Calculated properties

With HSE06 on r2SCAN geometries, we obtain for interstitial H (charge 0; as H on metal; nearest metals Zn at 1.8 Å, Ga at 3.1 Å, Zn at 3.2 Å, In at 3.2 Å and In at 3.3 Å) in a-InGaZnO4 (low density, 5.24 g/cc) (remark: not checked against measurements; a learned potential made the glass; this form is never the stable one in HSE06) an rms width of the whole ESR spectrum from In, Ga and H hyperfine coupling of 20.2 mT, an overall ESR hyperfine broadening from In, Ga and H nuclei (standard deviation σ, single dominant nucleus excluded) of 3.8 mT and a fractional spin participation ratio in a supercell of approximately 170 atoms of 0.022.